PBEsol predicts that a 2D slab of SnCdSeTe (in the unit cell of SnGeSeTe) (remark: doubtful) has an E_vac − E_F of 3.91 eV.
LDA predicts that a 2D slab of TiPtSe₂Te₂ (uniaxial ε = +2% along the shortest lattice translation) (remark: doubtful) has an E_vac − E_F of 4.57 eV.
WC predicts that a 2D slab of CoO₂ (ε_yy = +3.2%, other strain components zero, y in-plane and ⊥ shortest lattice vector) has an E_vac − E_F of 7.71 eV.
PBE gives a 2D slab of PbTl₂GeTe₂ (uniaxial ε = +2.4% along the shortest lattice translation) (remark: doubtful) an E_vac − E_F of 5.16 eV.
PBEsol gives a 2D slab of MoReSe₄ an E_vac − E_F of 4.36 eV.
HSE06 gives a sheet of C (+0.75% uniaxial strain in its plane, at right angles to a shortest lattice vector) (remark: doubtful) an E_vac − E_F of 4.30 eV.
revPBE gives a sheet of TiSe2 an E_vac − E_F of 5.22 eV.
RPBE predicts that a 2D slab of Hg₂PBr (remark: doubtful) has an E_vac − E_F of 3.92 eV.
PBEsol gives a 2D slab of ZrPtS₂Te₂ (remark: doubtful) an E_vac − E_F of 4.51 eV.
rSCAN gives a sheet of NbS2 (+3% uniaxial strain in its plane, at right angles to a shortest lattice vector) an E_vac − E_F of 6.29 eV.
PBEsol predicts that a 2D slab of ZrSnSe₃Te (remark: doubtful) has an E_vac − E_F of 5.49 eV.
PBEsol predicts that a 2D slab of SnSeTe (remark: doubtful) has an E_vac − E_F of 5.08 eV.
HSEsol gives a 2D slab of Ta₂Te₃Se (remark: doubtful: this k-mesh is coarse for a metal) an E_vac − E_F of 4.64 eV.
PBE gives a 2D slab of TaS₂ (under an in-plane biaxial strain of +1%) an E_vac − E_F of 5.96 eV.
PBE predicts that a 2D slab of PdBr₂ (in the unit cell of NiBr₂) has an E_vac − E_F of 5.40 eV.
MS2 predicts that a 2D slab of PtSSe (remark: doubtful) has an E_vac − E_F of 4.72 eV.
PBEsol gives a 2D slab of Hf₂TaS₂Se₄ (under an in-plane biaxial strain of -0.75%) an E_vac − E_F of 5.05 eV.
PBEsol gives a 2D slab of IrAsI (under an in-plane biaxial strain of +1.5%) (remark: doubtful) an E_vac − E_F of 4.13 eV.
PBE gives a sheet of CrNbTe4 an E_vac − E_F of 4.66 eV.
PBE gives a sheet of ZrSnSe2Te2 (+4.8% uniaxial strain along a shortest lattice vector) an E_vac − E_F of 5.49 eV.
PBEsol predicts that a sheet of WMoTe4 has an E_vac − E_F of 4.47 eV.
LDA gives a 2D slab of CoTiO₂Br₂ (remark: doubtful) an E_vac − E_F of 5.48 eV.
r2SCAN gives a 2D slab of NbSe₂ (uniaxial strain ε_yy = +1%, y in-plane and ⊥ shortest lattice vector) an E_vac − E_F of 5.68 eV.
PBEsol predicts that a 2D slab of WPtS₂Se₂ has an E_vac − E_F of 5.08 eV.
PBEsol gives a 2D slab of TiSnSe₄ (under an in-plane biaxial strain of +1%) an E_vac − E_F of 5.82 eV.
PBE gives a sheet of WReTe4 an E_vac − E_F of 4.32 eV.
PBE+rVV10L predicts that a 2D slab of Au₂Te₂S has an E_vac − E_F of 4.81 eV.
PBE predicts that a 2D slab of Mo₂V₂Se₃Te₅ (remark: doubtful) has an E_vac − E_F of 4.65 eV.
PBE predicts that a sheet of WNCl (remark: doubtful) has an E_vac − E_F of 5.24 eV.
PBEsol predicts that a sheet of PdNb2S3Se3 (+2.4% biaxial strain in its plane) (remark: doubtful) has an E_vac − E_F of 5.48 eV.
PBE predicts that a 2D slab of HfVS₄ (uniaxial strain ε_yy = -0.8%, y in-plane and ⊥ shortest lattice vector) has an E_vac − E_F of 5.90 eV.
PBE predicts that a 2D slab of TiVZrS₆ has an E_vac − E_F of 5.71 eV.